Calculated properties

## Y4S5O (P2_12_12)
DFT-LDA results
remark: doubtful: it includes the strain energy of another functional's geometry
energy relative to the composition-weighted average of Y2O3 and Y2S3 in their Pbcn forms: 38.33 meV atom⁻¹

## Y4S3O3 (Pnc2)
DFT-LDA results
remark: doubtful: it includes the strain energy of another functional's geometry
energy relative to the composition-weighted average of Y2O3 and Y2S3 in their Pbcn forms: 160.7 meV atom⁻¹